Task: estimate the r2SCAN with spin–orbit coupling result for Y2FePt9 (P4/mmm).
Answer: magnetocrystalline anisotropy constant -2.54 MJ/m³, E_MCA -3.1 meV per magnetic atom and spin magnetization μ₀M 0.30 T